PET-MAD-S 1.6 (machine-learned potential) run on luzonite (Cu₃AsS₄) (remark: without LO-TO splitting) finished: top zone-centre optical mode = 321 cm⁻¹